Mg3Pb12Te2S10Se3 in Cm (middle pair) was studied in TM (remark: doubtful: it includes the strain energy of another functional's geometry), where its pairwise interaction energy ΔE<sub>int</sub> (positive = repulsive) equals -0.047 eV.
Within PET-OMat-S+D3(BJ) (machine-learned potential), Rb2TiBr2Cl4 in I4/mmm is found to have a G<sub>Hill</sub> of 7.27 GPa, a Hill Young's modulus E<sub>H</sub> of 18.74 GPa, a highest zone-center phonon frequency of the computed cell of 324.8 cm^-1, a ΔH<sub>mix</sub> relative to Rb<sub>2</sub>TiBr<sub>6</sub> (Fm-3m) and Rb<sub>2</sub>TiCl<sub>6</sub> (Fm-3m) of 2.499 meV per atom, an isotropic Poisson ratio (VRH) of 0.289 and a longitudinal acoustic velocity (polycrystalline average) of 2.718 km s⁻¹.
In<sub>2</sub>AlN<sub>2</sub>P in Imm2, orthorhombic was studied in MACE-MPA-0 (machine-learned potential), where its average volume per atom equals 16.9 A^3/atom.
A (10-10)-cut slab of Zn<sub>2</sub>Cu<sub>3</sub>Mg (thickness of about 11 Å, with substitution of the outermost Cu by Ni) was studied in GGA-PBEsol, where its electronic density of states near the Fermi level (within about 0.2 eV) equals 0.411 states/eV per atom.
RbCrSe2 in P-3m1 was studied in r²SCAN, where its net spin moment equals 0.75 μ_B/atom.
Na-site Ca (Ca<sub>Na</sub>) in SnAgBaNaSe<sub>4</sub> in I-4, tetragonal (1-in-4 replacement) was studied in r²SCAN, where its length of lattice vector a equals 7.495 angstrom, its c lattice constant equals 8.400 angstrom, its mean distance between the dopant and its 4 nearest neighbours equals 2.842 angstrom and its ΔV/V (per-atom volumes) equals 0.928 %.
Within SevenNet-0 (machine-learned potential), half-Heusler CoNbGe is found to have a K<sub>0</sub> of 155 GPa.
Within WC, AgBaI<sub>3</sub> in C2/m, monoclinic is found to have a calculated largest gap near E<sub>F</sub> of 2.865 eV and a calculated occupied-unoccupied gap of 2.865 eV.